DFT results

With RPBE ΔSCF on r2SCAN+rVV10 geometries, we obtain for a surface Ru atom (bonded to 2 H and 9 Ru, and to N of the adsorbate; level with the adsorbate-free surface's top heavy atom; one of 2 alike) beside intact adsorbed NO on Ru(0001) with 1 ML of H in fcc sites (adsorbed at a surface density of 0.99 × 10¹⁴ per cm²) (remark: a bond of the surface opens) a core-level Ru 3d5/2 binding energy (from the Fermi level, calibrated to one measured line) of 279.83 eV and a core-level Ru 3d5/2 binding-energy shift (relative to the substrate's own line) of -0.16 eV.